First-principles data

IrPdPt3 (P-1) was studied in DFT (r2SCAN), where its electric field gradient V_zz at Pd equals 0.90 ×10²¹ V/m², its EFG asymmetry (Pd) equals 0.86, its magnitude of the Pd quadrupole coupling constant equals 14.4 MHz and its highest zero-field quadrupole resonance frequency of the Pd nuclei equals 3.91 MHz.

FeCo₆Ge (P6̄m2) was studied in DFT (r2SCAN), where its imaginary part of the interband dielectric function at 0.5 eV equals 94, its imaginary part of the interband dielectric function at 0.75 eV equals 66, its imaginary part of the interband dielectric function at 1 eV equals 50, its imaginary part of the interband dielectric function at 1.25 eV equals 37, its imaginary part of the interband dielectric function at 1.5 eV equals 34 and its imaginary part of the interband dielectric function at 2 eV equals 26.

Within DFT (r2SCAN), MnNiIr₂ (P4/mmm) is found to have an intraband plasma frequency of 6.11 eV, an rms Fermi velocity ⟨v_F²⟩^(1/2) of 5.00 ×10⁵ m/s, a ρ·λ of 7.19 ×10⁻¹⁶ Ω m², a ħω_p,min of 5.52 eV, a largest principal plasma frequency of 6.38 eV and a ρ × λ (best axis) of 6.69 ×10⁻¹⁶ Ω m².

Within r2SCAN+rVV10, C₁₆H₁₀AgClN₂O₄ (Pc) is found to have a DOS effective mass m_d* of the conduction band of 3.3 m_0, a conduction band effective density of states N_c at 300 K of 1.5e+20 cm^-3, an energy distance from the lowest conduction band to the next of 0.13 eV, a hole effective mass m_p* of 5.9 m_0, a m*_DOS,h of 11 m_0 and a valence band effective density of states N_v at 300 K of 8.6e+20 cm^-3.

Within DFT (r2SCAN), SrNiSi (P2₁3) is found to have a CIE L* of 80, a CIELAB a* of -2, a b* of 0.00 and a metric chroma C*_ab of 2.

LiYGa₄ (P6̄m2) was studied in DFT (r2SCAN), where its number of 4d electrons per yttrium atom in filled states equals 2.2, its Y 4d-band center vs. E_F (occupied states) equals -3.15 eV, its number of 4s electrons per gallium atom in filled states equals 1.0, its Ga 4s-band center vs. E_F (occupied states) equals -7.50 eV, its number of 4p electrons per gallium atom in filled states equals 2.3 and its Ga 4p-band center vs. E_F (occupied states) equals -3.61 eV.

francium oxide (Fr₂O) (R3̄m) was studied in r2SCAN+rVV10, where its average Bader volume of Fr equals 42.9 Å^3 and its average Bader volume of O equals 17.9 Å^3.

YNiZnGe₂ (I4̄m2) was studied in DFT (r2SCAN), where its real dielectric function ε_1(633 nm) equals -0.21 and its imaginary dielectric function ε_2(633 nm) equals 16.